GGA-PBE gives monoclinic RbMnF<sub>4</sub> (space group C2/m) a net magnetization of 0.67 μ_B/atom.
r²SCAN predicts that orthorhombic Co(OH)<sub>2</sub> (space group P2<sub>1</sub>2<sub>1</sub>2<sub>1</sub>) has a net magnetization of 0.00 μ_B/atom.
HSE predicts that SrPbO2 (space group R-3m) has a net magnetization of 0.00 μ_B/atom.
r²SCAN predicts that monoclinic Na<sub>2</sub>ZnF<sub>4</sub> (space group P2/c) has a net magnetization of 0.00 μ_B/atom.
r²SCAN predicts that tetragonal FeCoPt<sub>2</sub> (space group P4/mmm) has a net magnetization of 1.49 μ_B/atom.
r²SCAN gives tetragonal CaCoSi<sub>3</sub> (space group I4mm) a net magnetization of 0.00 μ_B/atom.
r²SCAN predicts that monoclinic Gd<sub>2</sub>MnFeC<sub>4</sub> (space group Pm) (remark: the magnetic order is undecided) has a net magnetization of 1.24 μ_B/atom.
GGA-PBE gives orthorhombic PbCl<sub>4</sub> (space group Pmmn) a net magnetization of 0.00 μ_B/atom.
HSEsol predicts that tetragonal Cu<sub>2</sub>CdHfTe<sub>4</sub> (space group I-42m) has a net magnetization of 0.00 μ_B/atom.
PBE+U predicts that tetragonal Ni<sub>2</sub>MnF<sub>6</sub> (space group P4<sub>2</sub>/mnm) has a net magnetization of 0.00 μ_B/atom.
r²SCAN gives monoclinic NaDyO<sub>2</sub> (space group C2/c) (remark: 4f moments left out) a net magnetization of 0.00 μ_B/atom.
r²SCAN gives tetragonal Ir<sub>2</sub>MnAl (space group P4/mmm) (remark: the magnetic order is undecided) a net magnetization of 0.00 μ_B/atom.
r²SCAN predicts that monoclinic CrMnB<sub>8</sub> (space group P2/m) has a net magnetization of 0.08 μ_B/atom.
GGA-PBE gives orthorhombic KCuTe (space group Cmcm) a net magnetization of 0.00 μ_B/atom.
r²SCAN predicts that orthorhombic NiPtO<sub>2</sub>(OH)<sub>2</sub> (space group Fdd2) has a net magnetization of 0.00 μ_B/atom.
GGA-PBE gives LuVO3 (space group Pnma) a net magnetization of 0.40 μ_B/atom.
r2SCAN+rVV10 predicts that rhombohedral CdPtCl<sub>6</sub> (space group R-3) has a net magnetization of 0.00 μ_B/atom.
r²SCAN gives orthorhombic W<sub>2</sub>Ir<sub>2</sub>PtB<sub>5</sub> (space group Imm2) a net magnetization of 0.00 μ_B/atom.
r²SCAN gives monoclinic Li<sub>2</sub>PbO<sub>3</sub> (space group C2/c) a net magnetization of 0.00 μ_B/atom.
GGA-PBE predicts that cubic Co<sub>2</sub>Si (space group Fm-3m) has a net magnetization of 0.18 μ_B/atom.
r2SCAN+U gives triclinic Cr<sub>3</sub>O<sub>8</sub> (space group P-1) a net magnetization of 0.00 μ_B/atom.
r²SCAN predicts that tetragonal CaVHO<sub>2</sub> (space group I4/mcm) has a net magnetization of 0.00 μ_B/atom.
HSEsol gives TlBaI3 (space group R-3) a net magnetization of 0.00 μ_B/atom.
GGA-PBEsol predicts that tetragonal AgCa<sub>2</sub>YSe<sub>4</sub> (space group I4/mmm) has a net magnetization of 0.00 μ_B/atom.